DFT results

5-atom cobalt cluster on the α-cristobalite SiO$_{2}$(101) surface functionalized with 4.9 NH$_{2}$ groups per nm², lowest form found, unreacted with the surface | rev-vdW-DF2 (remark: the same calculation in r2SCAN+rVV10 missed its lab check; may include a change of the surface itself; rests on an intact structure that is metastable against reacting with the surface; the surface is metastable, as it has a lower form) | energy to remove one atom from the cluster as an isolated adatom: 1.39 eV | reaction energy for dissociation into adsorbed fragments of 3 and 2 atoms: 2.57 eV